Calculated properties

Within hybrid DFT (HSE06), O on N's site next to a vacancy of B in BN (space group F-43m) (charge +1, spin 3/2, about C3v symmetry, nucleus: B with 4 N at 1.53 to 1.57 Å, 1.53 Å from the atom with the most spin, mean of 6 alike) (remark: a state with opposed spins is lower; not HSE06's ground state; in a test radical the isotropic part was over 25% off the all-electron value) is found to have a principal ¹¹B hyperfine coupling constant of smallest magnitude of -5.13 MHz, a middle ¹¹B hyperfine tensor eigenvalue (ordered by magnitude) of -8.07 MHz, a largest-magnitude principal value of A(¹¹B) of -8.88 MHz and a core polarisation term of the ¹¹B isotropic HFCC of 0.72 MHz.
Within hybrid DFT (HSE06), substitutional lanthanum on the germanium site (La_Ge) in ordered GeSe₀.₂₅S₀.₇₅ (space group P1̄, triclinic) (ordered-alloy cell, site 2i, S coordination number 3, mean interatomic distance to these S atoms 2.44 Å) (remark: a further charge may be stable; this method missed its lab check) is found to have a most positive thermodynamically stable charge state of 1 e and a lowest stable charge state q of 0.00 e.
Within optB88-vdW//rev-vdW-DF2, SiH₃CH₃ on CoSi₂(111) with Si termination and an Cl precoverage of 9.9 per nm² (A = 1.12 nm²) (remark: the same calculation in rev-vdW-DF2 missed its lab check on clean surfaces; the surface itself rearranges; the layer has a lower arrangement that the search missed; may include a further rebuilding of the surface) is found to have an adsorption energy E_ads (negative = bound) of -0.33 eV and an adsorption energy penalty vs. the clean surface (positive = weaker binding) of 0.02 eV.
Within optB88-vdW//rev-vdW-DF2, dissociation of adsorbed CH₃OH into adsorbed CH₃ and OH on Rh(111) with 1.9 ethylcyclopentadienyl (EtCp) per nm² already adsorbed (A = 1.57 nm²) (remark: not checked against measurements) is found to have a reaction energy with each species adsorbed separately of -0.13 eV.
Within HISS, oxygen vacancy (V_O) in amorphous indium gallium zinc oxide with In:Ga:Zn = 1:1:2 (remark: a learned potential made the glass; not checked against measurements) is found to have a std. dev. over sites of the lowest single-hop barrier for the vacancy to move, charge +2 of 0.35 eV.
The vacancy–gallium complex (V_O–Ga_Ti) in rutile titanium dioxide (charge 0, spin 1/2, about C1 symmetry, nucleus: Ti with 6 O at 1.86 to 2.03 Å, 2.83 Å from the atom with the most spin) was studied in r2SCAN on HSE06 geometries (remark: hardly checked against measurements for such a metal; the defect's images may have set the spin's place; much of the isotropic part may be the PAW potential's error; the orbital term is left out, and may be large; in a test radical the isotropic part was over 25% off the all-electron value), where its isotropic hyperfine parameter a for ⁴⁷Ti equals 1.34 MHz.
Within DD-r2SCAN, an interstitial nickel atom (Niᵢ) in m-hafnium oxide (total spin moment of 0 μB in the 0 charge state and 1 μB in the -1 charge state) (remark: a lower electronic state was found; one charge is never the lowest (negative U); such values missed their lab check) is found to have an energy released on relaxing charge state 0 from the equilibrium geometry of charge state -1 to its own of 1.25 eV, a Huang–Rhys factor S for relaxation in charge state 0 from the geometry of charge state -1 of 30, an effective mode energy in charge state 0, one-dimensional 0/-1 configuration coordinate of 36 meV and an effective mode energy in charge state -1, one-dimensional 0/-1 configuration coordinate of 32 meV.
Within RPBE//rev-vdW-DF2, surface SiH₃SiH₂ splitting into SiH₃ and SiH₂, all adsorbed, on Ru/Si-terminated CsCl-type RuSi(110) precovered with 8.2 Si per nm² (A = 0.97 nm²) (remark: a pose with a barely broken bond is lower; an adsorbed state may be short-lived) is found to have a reverse reaction barrier with respect to separately adsorbed products of 1.43 eV.
Within DFT (r2SCAN), substitutional hydrogen on the nitrogen site (H_N) in silicon carbodiimide nitride (Si₂CN₄) (space group Aea2, orthorhombic) (lattice site of multiplicity 8 and Wyckoff letter b, bonded to 1 C, bond lengths averaging 1.21 Å) is found to have a hydrogen Bader net charge at a total defect charge of -3 of -0.72 e.
Within rev-vdW-DF2, an ordered monolayer of the sulfonic acid C6H6O3S (R-SO3H → RSO3* + ½ H2, R = phenyl) on bare Ru(0001) (3.17 molecules per nm², 1 per cell) (remark: this kind of calculation missed its lab check) is found to have a coating thickness t (highest atom of the surface before coating to highest atom of the monolayer, H ignored) of 7.1 Å.
The band of the symmetric Ge-Si stretch of SiH2 bonded to two Ge (one mode per cell) at the reacting site before the step SiH2* → Si* + H2(g) (bridging the two atoms of one dimer (Ge and Ge)) on Si(001)-2×1 surface with an Ge top layer, H-covered apart from the reacting site (simulation cell of 2.4 nm²) was studied in r2SCAN+rVV10, where its mean internuclear distance r of the bonds taking part in the stretch equals 2.337 Å and its k∥ (Cartesian, interatomic, along the bond) equals 9.4 eV/Å².
Within r2SCAN+rVV10//rev-vdW-DF2, the AlI* → Al* + I* step on Al/Ir-terminated IrAl(110) carrying a preadsorbed chlorine density of 7.8 per nm² (A = 1.02 nm²) (remark: this method puts whole depositions too far uphill; the layer rearranges into a higher form than its reference, and a lower one may exist; the surface itself rearranges; an adsorbed state may be short-lived) is found to have a reaction energy with each species adsorbed separately of 3.63 eV.
In on Ga's site next to interstitial N in wurtzite GaN (space group P63mc) (net spin 1 μB at charge +2 and 2 μB at charge +1) was studied in DFT (r2SCAN) (remark: the pair isn't bound at some charges; one charge would lose its carrier to a band; such barriers missed their lab check, and real ones can be far lower), where its classical e⁻ capture barrier (CCD curve crossing, q_initial = +2) equals 0.62 eV and its ΔEb for hole capture, q = +1 (classical, from potential energy curves along the configuration coordinate) equals 0.20 eV.
An N atom (in C8H27HfN4; bonded to H, 2 C and Hf; donating an H bond to O; one of 3 alike) of reacted Hf(NMe2)4 (turned into C8H27HfN4 (with H3 from the slab, on O)) on TiN(111), with a full layer of O in the places of the next N, and H on one O in three (coverage 0.62 per nm²) was studied in PBEsol ΔSCF on r2SCAN+rVV10 geometries (remark: its lab check passed, but had no case like this; an idealized termination; other products may be lower; the hole is probably overscreened in this small cell), where its N 1s BE (vs. EF, one-point calibration to experiment) equals 400.95 eV and its XPS chemical shift of N 1s from the substrate component equals 3.51 eV.
Within r2SCAN+rVV10, the band of the rock of CH3 bonded to C (mixed with the skeletal bend at CH bonded to two C and N; the 7th highest in wavenumber of 8 such; one mode per cell) at the reacting site after the step SiH3(NiPr2) → SiH3* + NiPr2* on bare (110)-oriented Mo (simulation cell of 1.1 nm²) (remark: such values missed their lab check in r2SCAN+rVV10; the product may have lower forms) is found to have a harmonic wavenumber of 416 cm⁻¹ and a harmonic band position after H → D exchange of 356 cm⁻¹.
Within r2SCAN+rVV10, the band of the O-H stretch of OH bonded to Ru (one mode per cell) at the reacting site after the step O-Ru(C5H5)* + H2O + H2O → O-Ru(OH)* + CpH + H2O (earlier: RuCp2 binds at O-H and loses Cp as CpH) on hydroxylated α-cristobalite SiO₂(101) (single silanols, 4.9 OH/nm²) (simulation cell of 1.6 nm²) (remark: the product may have lower forms) is found to have a mean internuclear distance r of the bonds taking part in the stretch of 0.961 Å and a k∥ (Cartesian, interatomic, along the bond) of 50.4 eV/Å².